Simulation summary

CoPt₅ (space group P6̄2m, hexagonal) was studied in PBEsol, where its minimum optical phonon frequency ω_min at the Γ point (imaginary modes negative) equals 75.62 1/cm. Mo₂V₃ (space group R3̄m, rhombohedral) (at 6 GPa) was studied in HSE06, where its minimum optical phonon frequency ω_min at the Γ point (imaginary modes negative) equals 214.5 1/cm.